| Compound | Symmetry | Case | Theory | Result |
|---|---|---|---|---|
| orthorhombic ZnCd2S3 | Imm2 | iodine incorporated on the sulfur sublattice (IS) (next to 2 Cd and 2 Zn), 1 in 15 | r2SCAN meta-GGA | lattice constant a 4.091 Å; lattice constant b 12.26 Å; lattice constant c 5.815 Å; mean distance from the doped site to its 4 nearest neighbours 2.934 Å; change in volume per atom 4.398 % |
| TlI | - | sheet | GGA-PBE | lattice constant a 7.076 Å; lattice constant b 7.085 Å; mean distance to the nearest neighbour 3.327 Å; height between the outermost atoms 3.365 Å; mean distance from Tl to its 5 nearest neighbours 3.498 Å |
| Ge5Si3 | P3m1 | P substituting for Si (site 3 of 3), 1 in 12 | GGA-PBE | lattice constant a 3.995 Å; lattice constant c 13.04 Å; mean distance from the doped site to its 4 nearest neighbours 2.455 Å; change in volume per atom 0.173 % |
| monoclinic TiBaO3 | Pm | - | GGA-PBE | lattice constant a 3.991 Å; lattice constant b 3.991 Å; lattice constant c 4.181 Å |